First-principles data

r²SCAN+rVV10 with HSE06 band edges run on I-43d Bi4Ge3O12(100) on I-4 Cu2ZnSnS4(001), fit 2 finished: hole barrier from Bi4Ge3O12 into Cu2ZnSnS4 = -2.24 eV, electron barrier from Cu2ZnSnS4 into Bi4Ge3O12 = 1.01 eV